{"compound": "m-hafnium dioxide", "system": "Pd dopant on a Hf site (Pd_Hf), spin state with total moment 1 μB for defect charge -1 and 0 μB for defect charge -2, metastable form of the defect at charge -2", "method": "HSE06", "remark": "a lower electronic state was found; the host also self-traps holes; such values missed their lab check", "emission FWHM at 0 K for hole capture in charge state -2 [eV]": 0.51}
{"compound": "4H-carborundum", "system": "Cl dopant on a C site adjacent to a C monovacancy (Cl_C–V_C), both defects at cubic (k) sites of the C sublattice, net magnetic moment 0 μB at q = +3 and 1 μB at q = +2, not the lowest-energy form but a metastable one at q = +3", "method": "r²SCAN", "remark": "such values missed their lab check", "full width at half maximum of the emission band at 0 K for electron capture at charge +3 [eV]": 0.39}